Calculated properties

Crystal & Method & Remark & Activation barrier from reactants adsorbed at infinite separation [eV] \\
\hline
CH3OH* + O* → CH3O* + OH* on Ru(0001) & r²SCAN+rVV10//rev-vdW-DF2 & the same calculation in rev-vdW-DF2 missed its lab check & 0.56 \\
MoF5* + Si* → MoF4* + SiF* on Mo(110) & optB88-vdW//rev-vdW-DF2 & the same calculation in rev-vdW-DF2 missed its lab check & 0.73 \\
the reaction CCH2CH2C* + O* → CCH2CHC* + OH* on Ir(211) & rev-vdW-DF2 & this method missed its lab check & 1.32 \\